DFT results

SevenNet-0 (machine-learned potential) predicts that hexagonal VCu3 (P63/mmc, hexagonal) (remark: without LO-TO splitting) has a top zone-centre optical mode of 266 1/cm. MEAM (force field) predicts that monoclinic MnNi2Co3 (C2/m, monoclinic) (remark: without LO-TO splitting) has a top zone-centre optical mode of 291 1/cm.